First-principles data

With PBEsol, we obtain for Cd3Pb2Se5 [Imm2] a calculated E$_g$ (direct) of 1.599 eV.